First-principles data

r2SCAN+rVV10 gives the K-Ru-Ga-Al compound KRu₄Ga₂Al₃ (P4/nmm, no. 129) a formation energy of -0.44 eV/atom.
r2SCAN+rVV10 gives lutetium magnesium hafnium telluride (Lu₂MgHfTe₆) (P3̄1m, no. 162) a volume of 30.8 Å³/atom.